CaFeCO2 in P4/mmm, on the lattice of SrFeCO2 / vdW-DF-C09 / magnetization M: 0.34 μ_B/atom